hydrogenated a-SiC containing 42 atom % H (Si40C44H60 supercell), one HF molecule, at the bottleneck of one simulation cell, in a ring of 12 Si and 12 C, centered 1.52 Å from the nearest atom of the unperturbed glass, shortest contact H–H 1.15 Å | PBE0-D3(BJ) on r2SCAN+rVV10 geometries (remark: not checked against measurements; the glass is a bond-switching model) | permeation energy barrier ΔE_perm (top of the easiest pathway through the glass, with the free gas as zero): 0.77 eV | diffusion barrier (highest point on the lowest-barrier path through the glass, relative to the lowest-energy site): 1.02 eV
amorphous SiO2 of low density, one N2 molecule, at one cell's bottleneck, centred 2.89 Å from the nearest atom of the undisturbed glass, closest contact N to O 2.94 Å | r2SCAN+rVV10 (remark: not checked against measurements; the glass is a bond-switching model; the top is approximate, as no saddle converged) | permeation energy barrier ΔE_perm (top of the easiest pathway through the glass, with the free gas as zero): -0.14 eV | diffusion barrier (highest point on the lowest-barrier path through the glass, relative to the lowest-energy site): 0.11 eV | change in the permeation barrier due to zero-point motion: 0.03 eV
organosilicate glass (SiCOH) with two methyl groups to three Si (modelled as Si27C18O45H54), one H2O molecule | PBE0-D3(BJ) on r2SCAN+rVV10 geometries (remark: not checked against measurements; the glass is a bond-switching model; in some cells a lower path may be missing, or the top is approximate, as no saddle converged) | permeation energy barrier ΔE_perm (top of the easiest pathway through the glass, with the free gas as zero), median value for 5 cells: -0.07 eV | migration barrier from the lowest-energy site to the highest saddle point on the most favorable path through the glass, median across 5 simulation cells: 0.33 eV
H-containing amorphous SiOCN (11 at.% H, simulated as Si40O40N18C10H14), one N2 molecule | r2SCAN on r2SCAN+rVV10 geometries (remark: not checked against measurements; the glass is a bond-switching model; for the intact gas, which may also react with the glass) | permeation energy barrier ΔE_perm (top of the easiest pathway through the glass, with the free gas as zero), median value for 5 cells: 1.08 eV | migration barrier from the lowest-energy site to the highest saddle point on the most favorable path through the glass, median across 5 simulation cells: 1.16 eV
B- and P-doped silica glass with B:P:Si = 3:2:14 (simulated as Si28B6P4O75), one HCl molecule, bottleneck of one cell, ring = 7 Si + 2 B + 9 O, d(bottleneck center–nearest atom) = 2.1 Å in the unperturbed host, guest–host d_min = 1.95 Å for H···O | r2SCAN on r2SCAN+rVV10 geometries (remark: not checked against measurements; the glass is a bond-switching model; for the intact gas, which may also react with the glass; the top is approximate, as no saddle converged) | permeation energy barrier ΔE_perm (top of the easiest pathway through the glass, with the free gas as zero): 0.82 eV | diffusion barrier (highest point on the lowest-barrier path through the glass, relative to the lowest-energy site): 1.15 eV
a-SiCN:H with 21 at.% H (modeled as Si46N32C26H28), one CO2 molecule, one cell's bottleneck, 10 Si/6 C/4 N ring, center 1.66 Å from nearest pristine-glass atom, min. contact 2.18 Å (O–H) | rev-vdW-DF2 on r2SCAN+rVV10 geometries (remark: not checked against measurements; the glass is a bond-switching model; for the intact gas, which may also react with the glass) | permeation energy barrier ΔE_perm (top of the easiest pathway through the glass, with the free gas as zero): 0.53 eV | diffusion barrier (highest point on the lowest-barrier path through the glass, relative to the lowest-energy site): 0.88 eV
phosphosilicate glass (P/Si molar ratio 0.125, simulated as Si32P4O74), one HCl molecule, bottleneck of one cell, ring = 9 Si + 1 P + 10 O, d(bottleneck center–nearest atom) = 2.14 Å in the unperturbed host, guest–host d_min = 2.06 Å for H···O | r2SCAN on r2SCAN+rVV10 geometries (remark: not checked against measurements; the glass is a bond-switching model; for the intact gas, which may also react with the glass; a lower path may be missing) | permeation energy barrier ΔE_perm (top of the easiest pathway through the glass, with the free gas as zero): 1.39 eV | diffusion barrier (highest point on the lowest-barrier path through the glass, relative to the lowest-energy site): 1.61 eV
amorphous silicon nitride with 20 at.% incorporated H (SiN:H, simulated as Si44N62H26), one CO molecule, in a ring of 6 Si and 6 N atoms at the bottleneck of a single cell, with a closest contact of 1.89 Å (C–H), centered 0.84 Å from the nearest atom in the unperturbed amorphous structure | PBE0-D3(BJ) on r2SCAN+rVV10 geometries (remark: not checked against measurements; the glass is a bond-switching model; for the intact gas, which may also react with the glass) | permeation energy barrier ΔE_perm (top of the easiest pathway through the glass, with the free gas as zero): 3.45 eV | diffusion barrier (highest point on the lowest-barrier path through the glass, relative to the lowest-energy site): 3.90 eV
amorphous silicon oxycarbide with 9% C and no H (modelled as Si42C10O64), one Ar atom, at one cell's bottleneck, in a ring of 6 Si, 1 C and 5 O atoms, centred 1.79 Å from the nearest atom of the undisturbed glass, closest contact Ar to O 2.44 Å | r2SCAN+rVV10 (remark: not checked against measurements; the glass is a bond-switching model) | permeation energy barrier ΔE_perm (top of the easiest pathway through the glass, with the free gas as zero): 3.07 eV | diffusion barrier (highest point on the lowest-barrier path through the glass, relative to the lowest-energy site): 3.36 eV | change in the permeation barrier due to zero-point motion: 0.04 eV